First-principles data

With HSE06 ΔSCF on r²SCAN geometries, we obtain for an O atom (neighbours Ga at 1.88 Å (which has 4 O), Ga at 1.95 Å (4 O), Ga at 2.02 Å (4 O); 1.68 Å from the defect) at an O vacancy (charge +2; the missing O was bonded to 1 In and 2 Ga; nearest metals Ga at 1.9 Å, Ga at 2.0 Å, In at 2.4 Å, Ga at 3.3 Å and Ga at 3.5 Å) in InGaZnO₄ in a low-density amorphous state at 4.75 g/cm³ (remark: not checked against measurements; a learned potential made the glass; without the cell's charged background, about 0.2 eV higher per unit of positive charge) an O 1s core-level binding energy shift relative to the O average in the defect-free film of 1.15 eV.
With r²SCAN+rVV10, we obtain for MgCp2 adsorbed on α-cristobalite SiO2(101) with 2.4 OSiMe3 and 2.4 OH per nm² (intact molecule, surface coverage 0.61 nm^-2) (remark: one of several forms of this termination) a shortest intermolecular-type (nonbonded) H···H distance, adsorbed species to surface of 2.33 Å and a largest Mg-C bond length change upon adsorption of 0.011 Å.